First-principles data

1. Ta at a Σ = 19 (116)[1-10] symmetric tilt GB in body-centred cubic Mo, 1 solute atom per 0.61 nm²: r²SCAN (remark: only its sign was checked against measurements) Rice-Wang change in work of separation per solute atom, solute at its most stable site on either fracture surface (negative if embrittling) 0.30 eV, change in work of separation per unit area (solute at its most stable site on either fracture surface) 0.08 J/m^2